{"formula": "amorphous indium gallium zinc oxide with an atomic ratio of In:Ga:Zn = 1:1:4", "case": "Zn atom (bonded to 4 O; 3.40 Å from the defect) at an O vacancy (charge +2; the missing O was bonded to 1 In and 2 Zn; nearest metals Zn at 1.9 Å, Zn at 2.2 Å, Zn at 2.6 Å, In at 3.0 Å and In at 3.4 Å)", "xc": "HSE06 on r²SCAN geometries", "remark": "such values missed their lab check; a learned potential made the glass; the sign means little, as η is near 1", "zinc-67 quadrupolar coupling C_Q [MHz]": -16.6}
{"formula": "a-In-Zn-O (cation ratio In:Zn = 1:5)", "case": "Zn atom (bonded to 4 O; 3.60 Å from the defect) at an O vacancy (charge 0; the missing O was bonded to 1 In and 3 Zn; nearest metals Zn at 1.6 Å, Zn at 2.1 Å, Zn at 2.3 Å, In at 2.6 Å and Zn at 3.3 Å)", "xc": "LAK on r²SCAN geometries", "remark": "such values missed their lab check; a learned potential made the glass", "zinc-67 quadrupolar coupling C_Q [MHz]": 18.4}
{"formula": "a-In-Zn-O (cation ratio In:Zn = 1:3)", "case": "Zn atom (bonded to 4 O at 1.95 to 1.98 Å), sample 5, generated by quenching, no defect introduced", "xc": "r2SCAN", "remark": "such values missed their lab check; a learned potential made the glass", "zinc-67 quadrupolar coupling C_Q [MHz]": -10.5, "asymmetry parameter η of the electric field gradient tensor": 0.79}
{"formula": "a-In-Zn-O (cation ratio In:Zn = 1:1)", "case": "Zn atom (bonded to 4 O at 1.96 to 2.05 Å), sample 6, generated by quenching, no defect introduced", "xc": "r2SCAN", "remark": "such values missed their lab check; a learned potential made the glass", "zinc-67 quadrupolar coupling C_Q [MHz]": 14.9, "asymmetry parameter η of the electric field gradient tensor": 0.42}
{"formula": "a-Ga-Zn-O (cation ratio Ga:Zn = 1:2)", "case": "Zn atom (bonded to 4 O at 1.99 to 2.13 Å), sample 5, generated by quenching, no defect introduced", "xc": "r2SCAN", "remark": "such values missed their lab check; a learned potential made the glass", "zinc-67 quadrupolar coupling C_Q [MHz]": 25.9, "asymmetry parameter η of the electric field gradient tensor": 0.47}
{"formula": "a-Ga-Zn-O (cation ratio Ga:Zn = 2:1)", "case": "Zn atom (bonded to 4 O; 2.21 Å from the defect) at an O vacancy (charge +2; the missing O was bonded to 2 Ga and 2 Zn; nearest metals Ga at 2.1 Å, Zn at 2.2 Å, Ga at 2.4 Å, Ga at 3.5 Å and Zn at 3.5 Å)", "xc": "LAK on r²SCAN geometries", "remark": "such values missed their lab check; a learned potential made the glass; includes a lasting rearrangement of the glass", "zinc-67 quadrupolar coupling C_Q [MHz]": 30.2}
{"formula": "amorphous Ga-Zn oxide (Ga:Zn = 1:5)", "case": "Zn atom (bonded to 4 O; 3.09 Å from the defect) at an O vacancy holding one H (charge -1; as H on metal; the missing O was bonded to 4 Zn; nearest metals Zn at 1.6 Å, Zn at 1.8 Å, Zn at 2.1 Å, Zn at 2.3 Å and Zn at 3.1 Å)", "xc": "HSE06 on r²SCAN geometries", "remark": "such values missed their lab check; a learned potential made the glass; it may ionize in a larger cell; metals trap two of the electrons, and in HSE06 such forms are almost never as stable as charge +1", "zinc-67 quadrupolar coupling C_Q [MHz]": -20.4}
{"formula": "amorphous indium gallium zinc oxide with an atomic ratio of In:Ga:Zn = 3:2:1", "case": "Zn atom (bonded to 4 O; 2.47 Å from the defect) at interstitial H (charge -1; as a hydroxyl; nearest metals Zn at 2.2 Å, Zn at 2.4 Å, Zn at 2.5 Å, In at 3.0 Å and In at 3.1 Å)", "xc": "LAK on r²SCAN geometries", "remark": "such values missed their lab check; a learned potential made the glass; the structure isn't a minimum in HSE06; it may ionize in a larger cell; metals trap two of the electrons, and in HSE06 such forms are almost never as stable as charge +1", "zinc-67 quadrupolar coupling C_Q [MHz]": 37.5}
{"formula": "a-Ga-Zn-O (cation ratio Ga:Zn = 1:1)", "case": "Zn atom (bonded to 5 O; to 4 O without the defect; 3.48 Å from the defect) at an O vacancy (charge 0; the missing O was bonded to 2 Ga and 1 Zn; nearest metals Zn at 1.5 Å, Ga at 1.6 Å, Ga at 2.5 Å, Zn at 3.0 Å and Ga at 3.3 Å)", "xc": "LAK on r²SCAN geometries", "remark": "such values missed their lab check; a learned potential made the glass", "zinc-67 quadrupolar coupling C_Q [MHz]": -27.0}
{"formula": "amorphous indium gallium zinc oxide with an atomic ratio of In:Ga:Zn = 2:1:3", "case": "Zn atom (bonded to 4 O; 3.57 Å from the defect) at an O vacancy (charge +2; the missing O was bonded to 2 In and 2 Zn; nearest metals Zn at 2.1 Å, In at 2.3 Å, In at 2.3 Å, Zn at 2.4 Å and Zn at 3.5 Å)", "xc": "LAK on r²SCAN geometries", "remark": "such values missed their lab check; a learned potential made the glass", "zinc-67 quadrupolar coupling C_Q [MHz]": 11.0}
{"formula": "a-In-Zn-O (cation ratio In:Zn = 2:1)", "case": "Zn atom (bonded to 4 O; 3.65 Å from the defect) at an O vacancy holding one H (charge +1; as H on metal; the missing O was bonded to 3 In; nearest metals In at 1.7 Å, In at 2.0 Å, In at 3.3 Å, Zn at 3.5 Å and In at 3.6 Å)", "xc": "r2SCAN", "remark": "such values missed their lab check; a learned potential made the glass; includes a lasting rearrangement of the glass", "zinc-67 quadrupolar coupling C_Q [MHz]": 21.4, "asymmetry parameter η of the electric field gradient tensor": 0.62}
{"formula": "amorphous indium gallium zinc oxide with an atomic ratio of In:Ga:Zn = 1:4:1", "case": "Zn atom (neighbours O at 1.96, 2.04, 2.04, 2.07 and 2.25 Å; nearest metal Ga at 3.03 Å; 3.2 Å from the defect) at an O vacancy (charge +2; the missing O was bonded to 1 In, 2 Ga and 1 Zn; nearest metals In at 2.4 Å, Ga at 2.5 Å, Zn at 2.7 Å, Ga at 2.8 Å and Zn at 3.2 Å)", "xc": "HSE06 on r²SCAN geometries", "remark": "such values missed their lab check; a learned potential made the glass; includes a lasting rearrangement of the glass", "zinc-67 quadrupolar coupling C_Q [MHz]": -11.2, "asymmetry parameter η of the electric field gradient tensor": 0.45}